First-principles data

* gas-phase reaction Ru(EtCp)Et(CO)2 + H2 → Ru(EtCp)H(CO)2 + C2H6: CCSD(T)//PBE0-D3(BJ) (remark: not checked against measurements; oxidative addition wasn't searched) ΔH‡ (298 K), one step, relative to separated reactants 204.1 kJ/mol
* the aqueous conversion of [Mg(C4H4O6)(H2O)5] (octahedral, singlet, ligand bound by 1 carboxyl O, protonated at alcohol O ×2) to [Mg(C4H4O6)(H2O)3] (octahedral, singlet, ligand bound by 1 alcohol OH and 2 carboxyl O, protonated at alcohol O and coordinated alcohol O), balanced by liquid water; ligand, in any protonation state: L-tartrate: ωB97M-V/SMD//B3LYP-D4 with 12 explicit outer waters and a learned potential's vibrations (remark: not checked against measurements; unsure by about 10 kJ/mol) ΔG°(25 °C) 14.0 kJ/mol
* WC (space group #187), neutral C monovacancy (VC), rich limits from the elemental reference phases or the onset of spontaneous vacancy formation, neglecting secondary compound phases: r²SCAN (remark: not checked against measurements) formation energy under W-rich conditions 2.17 eV, formation energy under C-rich conditions 2.63 eV
* Sn-doped Pbcn HfO2 (25 cat.% Sn), cell and ions relaxed to zero stress, single Hf24Sn8O64 SQS cell: r²SCAN (remark: not checked against measurements) shortest edge length of the pseudo-cubic unit cell 4.879 Å, intermediate edge length of the pseudocubic cell 5.218 Å, max(a_pc, b_pc, c_pc) 5.732 Å
* distorted cubic TaN(100), bare, with adsorbed O3, coverage 0.65 per nm², reacted: split into 3 × O (on Ta), 2 O-O bonds opened: r2SCAN+rVV10 (remark: this method missed its lab check; the thin slab distorts; the surface is metastable, as it has a lower form; other products may be lower) reactive adsorption energy from the gas (negative if exothermic) -15.47 eV
* gas-phase reaction Ru(C2H5)Cp(CO)2 + Si(OH)(NH2)3 → Ru(OSi(NH2)3)Cp(CO)2 + C2H6, second reactant: a molecular model of a silanol on nitride; surface modeled: silicon nitride: transition-state theory with Eckart tunneling on r2SCAN-D4//ωB97X-D3(BJ) (remark: not checked against measurements) common logarithm of the high-pressure limiting rate coefficient in cm³ molecule⁻¹ s⁻¹ at 100 °C -40.3, common logarithm of the high-pressure limiting rate coefficient in cm³ molecule⁻¹ s⁻¹ at 200 °C -35.3, common logarithm of the high-pressure limiting rate coefficient in cm³ molecule⁻¹ s⁻¹ at 300 °C -32.0, common logarithm of the high-pressure limiting rate coefficient in cm³ molecule⁻¹ s⁻¹ at 400 °C -29.6
* pair of neutral H and Lu atoms in vacuum, lowest potential curve found, separated-atom asymptote set to zero: scalar-relativistic r2SCAN (remark: not checked against measurements) interatomic potential energy U(r) at r = 0.7 Å 40.81 eV, interatomic potential energy U(r) at r = 0.8 Å 24.54 eV, interatomic potential energy U(r) at r = 0.9 Å 14.88 eV, interatomic potential energy U(r) at r = 1 Å 8.802 eV, interatomic potential energy U(r) at r = 1.1 Å 4.785 eV, interatomic potential energy U(r) at r = 1.2 Å 2.047 eV
* CCHCHC adsorbed on the Ir (211) facet: rev-vdW-DF2 total net Bader charge summed over the adsorbate atoms -0.70 e, adsorption-induced work function change at a coverage of one adsorbate per 1.09 nm² -0.28 eV, maximum harmonic vibrational wavenumber of the adsorbate 3072 cm^-1
* gas-phase dissociation tBuI → tBu + I, parent molecule: tert-butyl iodide: ωB97M-V//ωB97X-D3(BJ) (remark: not checked against measurements) bond dissociation energy at 0 K 2.21 eV
* amorphous In-Ga oxide (In:Ga = 1:2), O atom (bonded to 2 In and 1 Ga; 2.41 Å from the defect) at interstitial H (charge -1; as a hydroxyl; nearest metals In at 2.4 Å, In at 2.7 Å, In at 2.7 Å, In at 2.8 Å and In at 3.0 Å): HSE06 on r2SCAN geometries (remark: such values missed their lab check; a learned potential made the glass; it may ionize in a larger cell; metals trap two of the electrons, and in HSE06 such forms are almost never as stable as charge +1; includes a lasting rearrangement of the glass) C_Q(¹⁷O) 5.75 MHz
* gas-phase dissociative ionization e⁻ + PdH(acac) → Pd(acac) + H⁺ + 2 e⁻, acac: acetylacetonato: r2SCAN-D4//ωB97X-D3(BJ) (remark: not checked against measurements) thermochemical threshold E_th(0 K) 16.00 eV
* gas-phase dissociative electron attachment e⁻ + Ru(iPrCp)2 → Ru(iPrCp) + iPrCp⁻: ωB97M-V//ωB97X-D3(BJ) (remark: not checked against measurements) thermochemical threshold E_th(0 K) 4.26 eV
* amorphous 1:2:1 indium-gallium-zinc oxide, O atom (bonded to 2 In and 1 Ga; 2.76 Å from the defect) at an O vacancy holding two H (charge 0; as two H on metals; the missing O was bonded to 3 In; nearest metals In at 2.1 Å, In at 2.1 Å, In at 2.1 Å, Ga at 3.2 Å and Zn at 3.7 Å): HSE06 on r2SCAN geometries (remark: such values missed their lab check; a learned potential made the glass) C_Q(¹⁷O) 5.04 MHz
* clean (111) facet of Cu, reaction Hf(NEtMe)4 → C12H31HfN4* + H* (by C-H scission; Hf(NEtMe)4 = tetrakis(ethylmethylamido)hafnium) at a full inhibitor layer of butanethiol (bound by BuSH → C4H9S* + ½ H2; 6.1 per nm²), less one molecule per cell,, 1.48 nm² periodic slab, gas held at 10 Pa: transition-state theory on rev-vdW-DF2//r2SCAN+rVV10 (remark: not checked against measurements; an unconfirmed saddle; with estimated vibrations) Arrhenius E_a of the reaction from the adsorbed state at 250 °C 2.26 eV, base-10 logarithm of the unimolecular rate constant from the adsorbed state in s⁻¹ at 250 °C -9.4, log10 of the reactive sticking coefficient at 250 °C -25.4
* Si vacancy near the SiO2/Si0.75Ge0.25(001) interface (Si0.75Ge0.25 strained to Si), 0.6 Å from interface 2 on the Si0.75Ge0.25 side, at a site with 2 O and 2 Si nearest neighbours: HISS (remark: one site in one model; one charge is only metastable; includes a wider rearrangement of the stack; not converged with the cell's size; the same calculation in HSE06 missed its lab check) 0/-1 CTL relative to the Si0.75Ge0.25 VBM 1.92 eV, 0/-2 CTL relative to the Si0.75Ge0.25 VBM 1.51 eV
* trisilylamine adsorbed on chlorinated monoclinic HfO2(-111), with 2.3 terminal Cl and 6.9 bridging Cl per nm², coverage 0.76 per nm², intact: r2SCAN+rVV10 q_ads (Bader, net) 0.01 e, change in vacuum level on adsorption -0.01 eV
* oxidation by aqueous peracetic acid (PAA) of the Si-H bond in silicon modeled as a Si(SiH3)(OH)2-H cluster, 3 additional explicit water molecules, 1 M etchant, stepwise oxidation: PBE0-D3(BJ)/SMD//B3LYP-D4 (remark: this method missed its lab check; the change with temperature is unreliable) base-10 logarithm of the per-bond Eyring rate in s⁻¹ at 80 °C and an etchant concentration of 1 mol L⁻¹ -1.2
* hexagonal La2O3 (space group #164), Ge incorporated on the La sublattice (GeLa), ground-state configuration in each charge state: HSE06 (remark: not checked against measurements) relaxation volume in charge state -1 with the Fermi level at the valence band maximum 5.6 Å³, ΔV_rel (q = -1, E_F = E_C) 4.8 Å³, strain derivative of the defect formation energy, dE_f/dε, for biaxial tension in the (001) plane, q = -1, E_F at the VBM -30 meV/%, rate of change of the formation energy with uniaxial-stress tensile strain along [100], q = -1, Fermi energy at the valence band edge, lowest value over orientations -14 meV/%, maximum strain derivative of the defect formation energy over orientations, uniaxial tension along [100], charge state -1, Fermi level at the VBM 0 meV/%
* mono-H-terminated Si(100)-(2×1) (one H bonded to each dimer atom), etch step (*Si)2(*SiH)SiH + HF(g) → (*Si)(*SiH)SiHF + *SiH (HF breaking the Si-Si back bond), periodic surface cell, 1.18 nm² in area: r2SCAN+rVV10 equilibrium length of the newly formed Si-F bond in the optimized product structure 1.61 Å, equilibrium length of the newly formed Si-H bond in the optimized product structure 1.48 Å
* amorphous In-Ga-O with In:Ga = 3:1, O atom (bonded to 2 In and 1 Ga at 1.92 to 2.11 Å), non-defective cell, melt-quench realization 1: HSE06 on r2SCAN geometries (remark: such values missed their lab check; a learned potential made the glass) C_Q(¹⁷O) 6.48 MHz
* bare Mo(110), full inhibitor layer of bis(dimethylamino)dimethylsilane (bound by SiMe2(NMe2)2 → SiC6H17N2* + ½ H2), 1.54 nm² cell, 2.0 molecules per nm²: optB88-vdW//r2SCAN+rVV10 (remark: r2SCAN+rVV10 missed its lab check on layers' densities and losses; the full layer is bonded otherwise than a lone molecule) average reaction energy per molecule -1.29 eV, reaction energy of putting back the most weakly held molecule -0.72 eV
* [Y(H2O)8]^3+ + SO4^2- = [Y(SO4)(H2O)7]^+ + H2O (aqueous), ligand, in any protonation state: sulfate: LC-ωPBE-D3(BJ)/SMD//B3LYP-D4 with no outer waters (remark: the same calculation in ωB97M-V/SMD missed its lab check; the method's mean absolute error on like measurements is 8.8 log units) log10 of the stability constant at 25 °C 11.6
* the gas-phase dissociative electron attachment e⁻ + GaH3(C2H4) → GaH2(C2H4) + H⁻: B2GP-PLYP-D3(BJ)//ωB97X-D3(BJ) (remark: not checked against measurements) thermochemical threshold E_th(0 K) 2.40 eV
* gaseous ZnMe2(thf), name: dimethyl(tetrahydrofuran)zinc: binary-encounter-Bethe (BEB) theory on Hartree-Fock orbitals with an ωB97M-V threshold (remark: not checked against measurements) total ionization cross section at an incident electron energy of 70 eV 19.9 Å², total ionization cross section at an incident electron energy of 100 eV 19.7 Å², total ionization cross section at an incident electron energy of 200 eV 16.1 Å², total ionization cross section at an incident electron energy of 500 eV 9.85 Å², total ionization cross section at an incident electron energy of 1000 eV 6.12 Å²
* gas-phase reaction Si(NHtBu)4 → Si(NH2)(NHtBu)3 + Me2C=CH2: transition-state theory on ωB97M-V//PBE0-D3(BJ) (remark: not checked against measurements) log10 k∞ (s⁻¹) at 200 °C -17.8, log10 k∞ (s⁻¹) at 300 °C -12.3, log10 k∞ (s⁻¹) at 400 °C -8.5
* InGaZnO4 (space group P2/m), Al on Zn's site next to a vacancy of In, with its cations ordered, in its lowest form at each charge: HSEsol (remark: not checked against measurements) relaxation volume in charge state -1 with the Fermi level at the valence band maximum -3.6 Å³, ΔV_rel (q = -1, E_F = E_C) -7.2 Å³
* clean (0001) facet of Ru, bis(ethylcyclopentadienyl)ruthenium adsorbed on a full inhibitor layer of bis(dimethylamino)dimethylsilane (bound by SiMe2(NMe2)2 → SiC6H17N2* + ½ H2; 1.9 per nm²), 1.57 nm² periodic slab, gas held at 10 Pa: transition-state theory on optB88-vdW//r2SCAN+rVV10 (remark: not checked against measurements; with estimated vibrations) log10 of the equilibrium fractional coverage by the intact molecule at 250 °C, ignoring reactions -6.5
* bare Mo(110) surface relative to amorphous SiO2 with 4.1 OH nm⁻², initial uptake of Mo(CO)6 after the inhibitor pyrrole (100 Pa; a full layer wherever it stays), under 10 Pa of precursor: transition-state theory on rev-vdW-DF2//r2SCAN+rVV10 (no better than guessing on published processes) (remark: this method missed its lab check on sticking probabilities; first steps on ideal surfaces, not a film's selectivity; one patch of a glass that a learned potential made; the slab has a lower form; this approach missed its lab check on selectivity; uptake on Mo(110) may be too low; uptake on SiO2 is rough) orders of magnitude by which uptake on Mo(110) is faster than on SiO2 at 150 °C -2.1, orders of magnitude by which uptake on Mo(110) is faster than on SiO2 at 250 °C -2.3, orders of magnitude by which uptake on Mo(110) is faster than on SiO2 at 350 °C -2.4
* RuCl2(CO)3* + SiH3* → RuCl(CO)3* + SiH3Cl* on Ru/Si-terminated RuSi(110) (CsCl-type): optB88-vdW//rev-vdW-DF2 (remark: this method puts whole depositions too far uphill) Δ_rE for separately adsorbed species -0.44 eV
* the second transition state in the aqueous cleavage of the Si-O bond of Si(OH)3-OB(OH)2 (a cluster model of borosilicate glass) by acid hydrolysis with H3O⁺, 3 further explicit waters, etchant at 1 mol/L, associative path; at this point: Si-O breaks and H transfer: B3LYP-D4/C-PCM length of the Si–O bond to the leaving group 2.051 Å, magnitude of the imaginary vibrational frequency 567 cm^-1
* Nb5N6 (space group P63/mcm), r2SCAN structure: r2SCAN with spin–orbit coupling + Boltzmann transport with a constant mean free path (remark: not checked against measurements) transverse orbital magnetoresistance ratio averaged over three axes for field times mean free path of 100 T nm 2.5 %, transverse orbital magnetoresistance ratio averaged over three axes for field times mean free path of 1000 T nm 54 %, orbital magnetoresistance with field parallel to current (average of three axes, B times mean free path = 100 T nm) 0.79 %, orbital magnetoresistance with field parallel to current (average of three axes, B times mean free path = 1000 T nm) 15 %
* polar orthorhombic (Pca21) ZrO2 with Sr on 3.12% of the cation sites and compensating vacancies on 1.56% of the O sites, (111) film at +1% biaxial strain, one quasi-random Zr31SrO63 cell, single domain, axis 1 the long one and 3 along the polarization as counted from fluorite: LDA (remark: not checked against measurements) d33,f along the film normal -1.38 pm/V